compound; symmetry; case; theory; remark; result
bare Ru(0001) surface; -; gain peak (mostly the umbrella of CH3 bonded to three Ru) in the infrared difference spectrum (after less before, reacting groups only, field normal to the surface, 20 cm-1 line width) of the step AlMe2* → AlMe* + Me* (earlier: AlMe3 monomer dissociates at its bond to Me), 1.0 nm² cell; r2SCAN+rVV10; "such values missed their lab check in r2SCAN+rVV10; one Me had left the Al atom beforehand, which the equation doesn't show; other bonds also changed, which the equation doesn't show; the product may have lower forms"; wave number (harmonic) 1172 cm^-1
Ge(111), with one H on each top Ge atom; -; "surface Ge atom (bonded to 3 Ge, and to Si of the adsorbate; 0.1 Å above the adsorbate-free surface's top heavy atom) beside the adsorbed product of the step Ge-H* + SiMe3(NMe2) → Ge-SiMe3* + HNMe2, coverage 0.80 per nm²"; HSE06 ΔSCF on r2SCAN+rVV10 geometries; "its lab check passed, but had no case like this; a 3p hole stands in for the 3d one; the product may have lower forms"; "Ge 3d5/2 BE (vs. E_vac of the adsorbate-free surface, one-point calibration to experiment) 33.73 eV; ΔBE(Ge 3d5/2) vs. the substrate peak -0.08 eV"
amorphous In-Zn oxide (In:Zn = 5:1); -; "O atom (bonded to 4 In; 3.49 Å from the defect) at an O vacancy (charge 0; the missing O was bonded to 1 In and 2 Zn; nearest metals Zn at 1.6 Å, Zn at 1.6 Å, In at 1.8 Å, In at 3.1 Å and In at 3.6 Å)"; HSE06 on r2SCAN geometries; "such values missed their lab check; a learned potential made the glass"; C_Q (e²qQ/h) of ¹⁷O 3.11 MHz
Al vacancy near the heterointerface of Al₀.₂₅Ga₀.₇₅N grown pseudomorphically on GaN(0001); -; 1.6 Å into the Al0.25Ga0.75N from interface 1, the Ga face, (0001), of GaN against Al0.25Ga0.75N, at a site bonded to 4 N; r²SCAN; "one site in one model; the defect moves or rebonds away from this site; the same calculation in HSE06 missed its lab check"; E_t − E_v (+3/0), GaN 0.14 eV
bare β-Si3N4(0001); -; "C atom (in C2H8NSi; bonded to 3 H and N; one of 2 alike) of reacted SiH3(NMe2) (split into C2H8NSi (on N and Si) and H (on Si)), coverage 0.67 per nm²"; HSE06 ΔSCF on r2SCAN+rVV10 geometries; "not checked against measurements; the surface is metastable, as it has a lower form; other products may be lower"; core-level C 1s binding-energy shift (relative to C bonded to 3 H and N in gaseous SiH3(NMe2)) 0.29 eV
excess fluorine atom in a-Ta₇₅Si₂₅; -; in one cell, at the most stable site, with nearby atoms Ta 2.06, Ta 2.18, Ta 2.21, Ta 2.25 Å away; r²SCAN; "a most stable site has a host atom moved to another place, and a lower one may have been missed; a learned potential made the glass"; "lowest of the three normal-mode frequencies of fluorine in a rigid host 300 cm^-1; second-highest of the three vibrational frequencies of F in the frozen host 390 cm^-1; F vib. freq. (highest of 3, fixed host) 503 cm^-1"
gaseous WF5(NCO); -; name: pentafluoro(isocyanato)tungsten; binary-encounter-Bethe (BEB) theory on G0W0 levels//ωB97X-D3(BJ); not checked against measurements; "total electron-impact ionization cross section at 200 eV 12.7 Å²; total electron-impact ionization cross section at 500 eV 8.36 Å²; total electron-impact ionization cross section at 1000 eV 5.31 Å²"
α-cristobalite SiO₂(101) surface with 4.9 single silanol groups per nm²; -; "band of the rock of CH3 bonded to N (the highest in wavenumber of 3 such; 3 modes per cell) at the reacting site after the step O-H* + Mo(NMe2)4 → O-Mo(NMe2)3* + HNMe2, 1.6 nm² cell"; PBEsol; "such values missed their lab check in r2SCAN+rVV10; the product may have lower forms"; intensity-weighted mean harmonic frequency 1206 cm^-1
perovskite KTaO3 with 2 Nb for Ta in 8 formula units; -; one quasi-random cell, stress-free, space group Cm; DD-PBE0 on r2SCAN+rVV10 geometries; not checked against measurements; calculated electronic band gap 3.6 eV
hexagonal niobium diboride; P6/mmm; diffusion of interstitial O, in the slowest direction, along [001]; RPBE + harmonic transition-state theory on rescaled r2SCAN geometries and vibrations; "not checked against measurements; the real crystal is probably full of vacancies, unlike this ideal one; most of the impurity would be trapped at vacancies, so a measured diffusivity would be lower"; "common logarithm of the diffusion constant in m² s⁻¹ at 100 °C -22.1; common logarithm of the diffusion constant in m² s⁻¹ at 400 °C -15.0; common logarithm of the diffusion constant in m² s⁻¹ at 800 °C -11.7; apparent activation energy of the diffusion coefficient at 400 °C 1.19 eV; common logarithm of the diffusion frequency factor D₀ in m²/s at 400 °C -6.2"
wurtzite CdS (P6₃mc) containing 1.2×10²¹ cm⁻³ of Ga on the Cd site (6.25% substitution); -; periodic array of neutral dopants, at the undoped r2SCAN+rVV10 lattice, no spin-orbit coupling; TASK on r2SCAN geometries; the same calculation in HSE06 missed its lab check; "band-filling shift of the absorption edge for as many electrons in the rigid bands of the dopant-free host 1.312 eV; optical mass for the same number of electrons added to the frozen bands of the undoped host 0.530 m₀; bare plasma energy for the same number of electrons in the rigid bands of the undoped host 1.80 eV"
AlN(0001), with NH2 on three in four of the top Al atoms and NH3 on the rest, after adsorbing 6.0 HCl per nm²; -; 1.00 nm² cell; HSE06//r2SCAN+rVV10; the polar slab has an unscreened field; E_HOMO of the slab's top half (vs. vacuum level) -6.68 eV
rutile germania; -; Ar in an interstitial position (Arᵢ); DD-RSH-CAM; the guest may have taken a host atom's site; Ar–Ge nearest-neighbour bond length for charge +2 2.26 Å
amorphous indium gallium zinc oxide with an atomic ratio of In:Ga:Zn = 2:3:1; -; O atom (neighbours Ga at 1.83 Å (which has 5 O), Zn at 2.09 Å (5 O), In at 2.10 Å (6 O)), defect-free, quenched sample 5, 1 eV broadening, energy scale calibrated to ZnO's measured peak; r2SCAN with a full core hole; "such values missed their lab check; a learned potential made the glass"; "oxygen K-edge photoabsorption onset (defined by σ reaching 0.25 Mb) 531.39 eV; spectral centroid E_c of the oxygen K-edge absorption in the range 528 to 548 eV 538.62 eV; O K-edge XAS peak position (1st of 4 peaks) 534.7 eV; O K-edge XAS peak position (peak 2 of 4) 539.9 eV; E_peak (O K-edge absorption, peak 3 of 4) 541.9 eV; O K-edge XANES peak energy (peak 4 of 4) 545.8 eV"
Sb-doped InGaZnO₄ (R3m, 6.25% of Ga sites, 7.7×10²⁰ cm⁻³); -; crystal with Ga and Zn in separate layers, periodic array of neutral dopants, at the undoped r2SCAN lattice, site symmetry 3m, no spin-orbit coupling; TASK on r2SCAN geometries; "not checked against measurements; another form is close in energy, and other methods may prefer it; one dopant per cell can't show mixed charge states"; number of free carriers each dopant contributes to the host bands 0.00
gaseous CrO2(NEtMe)2⁺; -; doublet, cation of: bis(ethylmethylamido)dioxochromium; ωB97X-D3(BJ); -; "Cr–O interatomic distance (central atom to ligand) 1.548 Å; Cr–N interatomic distance (central atom to ligand) 1.870 Å; N-Cr-N bond angle 102 °; N-Cr-O bond angle 109 °; O-Cr-O bond angle 118 °"
a-HfO₂-coated a-SiO₂; -; "added F atom (bonded to 1 Si at 1.63 Å and 1 Hf at 2.34 Å with an angle of 124°; 0.1 Å into the amorphous HfO2 from the interface) at an O vacancy with added 2 F (charge 0; 0.5 Å into the amorphous HfO2 from the interface) in a stack"; PBEsol ΔSCF on HSE06 geometries; "atoms' shifts narrowly missed their lab check; one small model of the interface; includes a wider rearrangement of the stack"; F 1s core-electron binding energy (CEBE) relative to E_v of amorphous HfO₂, after one-point calibration to experiment 685.78 eV
rhombohedral indium gallium zinc oxide; R3m; substitutional Pb impurity at the In site (Pb_In), ordered model, charge +1, no free-carrier scattering, 1e20 defects/cm³; PBEsol (partly with r2SCAN force constants) + T-matrix and Boltzmann transport; "the same calculation in r2SCAN missed its lab check on dopants that give free carriers; the defect's scattering is probably a little low; the real, disordered material conducts heat much less well"; "lattice thermal conductivity perpendicular to the c axis at 300 K 22.5 W m-1 K-1; lattice thermal conductivity along the c axis at 300 K 15.1 W m-1 K-1"
H interstitial close to the Ge(001)/SiO₂ interface; -; 7.2 Å into the Ge from interface 2, bonded to 2 Ge at charge +1, bonded to 1 Ge at charge -1; HSE06; "one site in one model; a metastable level; this method missed its lab check"; "energy of the +1/0 charge transition level above the valence-band maximum of germanium 0.46 eV; distance of the (+1/0) trap level below E_C of Ge 0.20 eV; Fermi level above the amorphous SiO₂ VBM at which charge states +1 and 0 have equal formation energy 4.21 eV; (+1/0) charge transition level below the CBM of amorphous SiO₂ 3.26 eV; energy of the 0/-1 charge transition level above the valence-band maximum of germanium 0.27 eV; distance of the (0/-1) trap level below E_C of Ge 0.40 eV"
pristine (-111) facet of monoclinic-phase ZrO₂; -; etch step Br2(g) → Br (on 1 O) + Br (on 1 Zr) (Br2 breaking its Br-Br bond), 1.33 nm² cell; transition-state theory on r2SCAN+rVV10; "not checked against measurements; a lower path may exist"; "log10(k/s⁻¹) for barrier crossing from the adsorbed state at 25 °C 7.4; log10(k/s⁻¹) for barrier crossing from the adsorbed state at 250 °C 9.5; log10(k/s⁻¹) for barrier crossing from the adsorbed state at 600 °C 10.6"
orthorhombic yttrium monosilicide; Cmcm; anti-site disordering, long-range order parameter 0.75, where 1 is ordered and 0 random; PBEsol; "the lattice partly rebuilt itself on relaxing; a cell changed shape, which a film might not allow"; "crystal density 4.46 g/cm3; relative volume difference from the pristine crystal with the same number of sites (uncertain by 0.5 percentage points or more) 3.5 %"
the reaction MoO2F2* → MoOF2* + O* on Mo(110) precovered with 14.3 Al per nm²; -; 1.12 nm² cell; harmonic transition-state theory on rev-vdW-DF2; "this method missed its lab check on clean surfaces' barriers; an adsorbed state may be short-lived; it may split as it lands; may be too fast, as any rise to the separated fragments isn't counted"; "log10 of the forward rate constant in s⁻¹ at 200 °C 8.6; log10 of the forward rate constant in s⁻¹ at 300 °C 9.3; log10 of the forward rate constant in s⁻¹ at 400 °C 9.8"
polar Pca2₁ Hf₀.₅Zr₀.₅O₂ containing Eu on 12.5% of cation sites together with compensating O-site vacancies on 3.12% of O sites; -; stress-free, one quasi-random Hf14Zr14Eu4O62 cell, uniform polarization reversal with oxygen crossing the cation planes, through Pbcm; r2SCAN+rVV10; 4f levels left out; "V_TS per cation 33.94 Å3; calculated electronic band gap (at the transition state) 3.7 eV"
amorphous indium gallium zinc oxide with an atomic ratio of In:Ga:Zn = 1:3:6; -; "Ga atom (bonded to 4 O; 3.54 Å from the defect) at an O vacancy holding one H (charge -1; as H on metal; the missing O was bonded to 4 Zn; nearest metals Zn at 1.6 Å, Zn at 1.8 Å, Zn at 1.8 Å, Zn at 2.3 Å and Zn at 3.1 Å)"; HSE06 on r2SCAN geometries; "such values missed their lab check; a learned potential made the glass; metals trap two of the electrons, and in HSE06 such forms are almost never as stable as charge +1"; ⁷¹Ga quadrupole coupling C_Q (eQV_zz/h) -7.5 MHz
elementary step Cu(CF₃C(O)CC(CF₃)O)* -> Cu* + CF₃C(O)CC(CF₃)O* over Al/Cu-terminated η2-CuAl(001), axis setting b < c < a; -; -; rev-vdW-DF2; "this method missed its lab check; an earlier saddle may be higher"; activation energy (E_a) relative to the adsorbed reactant state 0.20 eV
orthorhombic titanium disilicide; Fddd; suspended (111)-oriented film, 0.87 nm in thickness,, with a the shortest axis and c the longest, 14 atomic layers, both faces Si-terminated and cut 0.28 Å above the next Si layer, with 4.4 H atoms/nm² adsorbed in an ordered layer on the top face, 300 K, current along [1-10]; r²SCAN; not checked against measurements; "ballistic conductance normalised to width 3.67 G₀/nm; ballistic conductance per unit cross-sectional area 0.327 ×10¹⁵ S/m²; conductance per unit cross section relative to bulk in the ballistic limit 0.526; σ/σ_bulk (same constant τ) 0.269"
the reaction N2H4* → 2 NH2* on Rh(111) precovered with 3.0 PF3 per nm²; -; 1.01 nm² cell; RPBE//rev-vdW-DF2; not checked against measurements; reaction energy with each species adsorbed separately -1.13 eV
CH₃CH(CH₃)OH* → CH₃CH(CH₂)OH* + H* on Ir(111) with 1.9 hfac ligands per nm² preadsorbed; -; 1.61 nm² cell, hfac: hexafluoroacetylacetonate; harmonic transition-state theory on optB88-vdW//rev-vdW-DF2; "the same calculation in rev-vdW-DF2 missed its lab check on clean surfaces' barriers; may be too fast, as any rise to the separated fragments isn't counted"; "log10 of the forward rate constant in s⁻¹ at 200 °C 6.0; log10 of the forward rate constant in s⁻¹ at 300 °C 7.2; log10 of the forward rate constant in s⁻¹ at 400 °C 8.0"
tetragonal ruthenium(IV) oxide; P4₂/mnm; diffusion of interstitial S, at the highest saddle for diffusion along [001], S next to 2 O and 1 Ru, host Ru displaced off the lattice sites; r²SCAN; run without spin, though r2SCAN would give the crystal moments; "lower local-mode energy ħω_⊥ of sulfur transverse to the path (frozen host) 47 meV; upper local-mode energy ħω_⊥ of sulfur transverse to the path (frozen host) 53 meV"
tetragonal titanium trialuminide; I4/mmm; suspended (112)-oriented film, 2.97 nm in thickness,, D022 structure, 13 atomic layers; r²SCAN; "not checked against measurements; magnetic here, unlike the bulk, perhaps spuriously"; "formation energy per atom relative to the parent bulk crystal at 0 K 0.107 eV atom⁻¹; excess energy per unit nominal surface area at 0 K 1.62 J m⁻²"
aqueous-phase oxidation of GeH(SiH₃)(OH)-SiH₃ (a cluster representing SiGe) at the Ge-Si bond by the ClO⁻ ion; -; 3 further explicit waters, etchant at 1 mol/L, an alternative to the lowest path found, one-step oxidation; r2SCAN-D4/SMD//B3LYP-D4; "this method missed its lab check; only the oxidant's O transfer was searched, and its Cl transfer may be much faster; ωB97M-V's barriers for Ge and SiGe are far above those from measured etch rates"; free energy of activation ΔG_act (25 °C, max. rise from reactants or any prior minimum) 24.5 kJ mol⁻¹
N on C's site near the interface of nitrided SiO2 on the polar faces of 4H-SiC; -; 1.4 Å into the 4H-SiC from interface 1, the Si face, (0001), of 4H-SiC against nitrided SiO2; r²SCAN; "one site in one model; one charge is only metastable; the same calculation in HSE06 missed its lab check"; "+1/0 trap level above the valence band edge of 4H-SiC 2.87 eV; +1/-1 trap level above the valence band edge of 4H-SiC 2.66 eV"